Computed values

Q: What does RPBE on rescaled r2SCAN geometries give for one Cl atom captured by the Si monovacancy in tungsten disilicide (space group I4/mmm, No. 139) (Cl adjacent to 5 W and 5 Si) (remark: not checked against measurements)?
A: The ZPE-uncorrected E_bind(Cl_i–vacancy) with attraction taken as positive is 6.17 eV and the trapping energy of interstitial chlorine at the vacancy (positive if trapping is favourable, including r2SCAN zero-point energy) is 6.19 eV.

Task: estimate the RPBE on rescaled r2SCAN geometries result for one Cl atom captured by the Al monovacancy in Ti₂AlN (space group P6₃/mmc, No. 194) (Cl adjacent to 3 Ti) (remark: not checked against measurements).
Answer: ZPE-uncorrected E_bind(Cl_i–vacancy) with attraction taken as positive 3.56 eV and trapping energy of interstitial chlorine at the vacancy (positive if trapping is favourable, including r2SCAN zero-point energy) 3.57 eV

Task: estimate the PBEsol on rescaled r2SCAN geometries result for one Cl atom captured by the Ir monovacancy in iridium oxide (space group P4₂/mnm, No. 136) (Cl adjacent to 4 O) (remark: not checked against measurements).
Answer: ZPE-uncorrected E_bind(Cl_i–vacancy) with attraction taken as positive 4.08 eV and trapping energy of interstitial chlorine at the vacancy (positive if trapping is favourable, including r2SCAN zero-point energy) 4.10 eV

Q: What does PBEsol on rescaled r2SCAN geometries give for one Cl atom captured by the Ta monovacancy in tantalum hemicarbide (space group P3̄m1, No. 164) (Cl adjacent to 3 Ta and 3 C) (remark: not checked against measurements; the lowest interstitial has a host atom off its site, which may take a high barrier to reach; in the undisturbed crystal it would dissolve less, bind to vacancies more strongly and perhaps move faster)?
A: The ZPE-uncorrected E_bind(Cl_i–vacancy) with attraction taken as positive is 5.54 eV and the trapping energy of interstitial chlorine at the vacancy (positive if trapping is favourable, including r2SCAN zero-point energy) is 5.55 eV.

Q: What does r2SCAN+rVV10 on rescaled r2SCAN geometries give for one Cl atom captured by the N monovacancy in Nb₄N₃ (space group I4/mmm, No. 139) (lowest-energy N site, Cl coordinated by 6 Nb and 8 N) (remark: not checked against measurements; includes the vacancy's move to another kind of site)?
A: The ZPE-uncorrected E_bind(Cl_i–vacancy) with attraction taken as positive is 0.85 eV and the trapping energy of interstitial chlorine at the vacancy (positive if trapping is favourable, including r2SCAN zero-point energy) is 0.84 eV.

Task: estimate the r2SCAN+rVV10 on rescaled r2SCAN geometries result for one Cl atom captured by the Ru monovacancy in ruthenium dioxide (space group P4₂/mnm, No. 136) (Cl adjacent to 1 O) (remark: not checked against measurements; run without spin, though r2SCAN would give the crystal moments).
Answer: ZPE-uncorrected E_bind(Cl_i–vacancy) with attraction taken as positive 3.38 eV and trapping energy of interstitial chlorine at the vacancy (positive if trapping is favourable, including r2SCAN zero-point energy) 3.39 eV